{"formula": "FeCo3S4", "sg": "#121", "xc": "PBEsol+SOC", "remark": "doubtful: it includes the strain energy of another functional's geometry", "excess enthalpy over a mechanical mixture of P4/nmm FeS and P4/nmm CoS [meV/atom]": 45.26}